compound & functional & remark & log10 of the upper limit to the high-pressure-limit rate constant (s⁻¹) at 200 °C & log10 of the upper limit to the high-pressure-limit rate constant (s⁻¹) at 300 °C & log10 of the upper limit to the high-pressure-limit rate constant (s⁻¹) at 400 °C \\
\hline
gas-phase reaction NbPhCl4 → NbCl4 + Ph & a collision-limit estimate on r2SCAN-D4//PBE0-D3(BJ) & not checked against measurements & -2.9 & 1.0 & 3.7 \\